DFT results

Crystal & Case & Method & Remark & C_Q (e²qQ/h) of ⁶⁷Zn [MHz] \\
\hline
InGaZnO$_{4}$ in a low-density amorphous state at 4.75 g/cm³ & Zn atom (bonded to 4 O; 2.60 Å from the defect) at interstitial H (charge +1; as a hydroxyl; nearest metals Zn at 2.6 Å, Zn at 2.6 Å and In at 3.1 Å) & LAK on r²SCAN geometries & such values missed their lab check; a learned potential made the glass; the sign means little, as η is near 1 & 15.4 \\